Within G0W0@HSE06 (with r2SCAN's spin-orbit coupling added), Sb2TeSe2 (R3m) (start: HSE06) is found to have a lowest direct QP gap from one-shot GW on HSE06 with spin-orbit interaction included of 0.32 eV and a G0W0+SOC offset of the lowest direct gap above the band gap (HSE06 starting point) of 0.00 eV.